| Compound | Symmetry | System | measured | Functional | Remark | Result |
|---|---|---|---|---|---|---|
| orthorhombic NiSiS | Pca2_1 | - | - | DFT-PBEsol | - | V/N 13.6 Å^3/atom |
| tetragonal RhPtAl2 | P4/mmm | - | - | LAK | - | E_form -1.06 eV atom⁻¹ |
| monoclinic Pt2CoNiAl6 | Pm | +3% biaxial strain in the (001) plane | - | DFT-PBEsol | - | density of electronic states g(E) within roughly 0.2 eV on either side of the Fermi level 0.320 states/eV per atom; energy difference ΔE with respect to the unstrained lattice 22.26 meV per atom; mean in-plane stress σ_∥ (positive = tensile) 7.833 GPa |
| 1T-titanium disulfide | - | -1% uniaxial strain along [0001] | unstrained TiS2 (P-3m1): density = 3.22 g/cm³ (approximate); unstrained TiS2 (hexagonal, P-3m1): a = 3.408, c = 5.7 Å | r2SCAN+D3(BJ) | - | lattice parameter a 3.405 Å; c 5.628 Å; ρ 3.290 g cm⁻³; mean nearest-neighbour (NN) spacing 2.415 Å; smallest first-neighbour distance of sulfur 2.415 Å; largest S–ligand distance in the first coordination shell 2.415 Å |
| trigonal Ba3SrGe2O6 | P-3m1 | - | - | B1WC | - | calculated E_gap 3.16 eV |
| CaRh2S6 | P-31m | - | - | DFT-PBEsol | doubtful: the average over energy may be far from the value at the Fermi level itself, and can even change the other way | density of electronic states g(E) within roughly 0.2 eV on either side of the Fermi level 0.457 states/eV per atom |
| Sr2Co2GeSi | P4mm | - | - | DFT-PBEsol | - | R at 589 nm 41.76 %; n at 589 nm 2.130; imaginary part of the refractive index at 589 nm 2.198; n at 193 nm 1.461; imaginary part of the refractive index at 193 nm 1.290 |
| orthorhombic Zr2NiSi3 | Fmmm | - | - | MACE-MPA-0 (machine-learned potential) | - | bulk modulus B_0 140 GPa |